Computed values

1. Ru2MnGe in Fm-3m, No. 225: r²SCAN mean coefficient of linear thermal expansion at 1000 K 9.2 ×10⁻⁶ K⁻¹, mean coefficient of linear thermal expansion at 1300 K 9.3 ×10⁻⁶ K⁻¹
2. Mg2VO4 in I41/amd, No. 141: r2SCAN+U mean coefficient of linear thermal expansion at 1000 K 9.6 ×10⁻⁶ K⁻¹, mean coefficient of linear thermal expansion at 1300 K 9.7 ×10⁻⁶ K⁻¹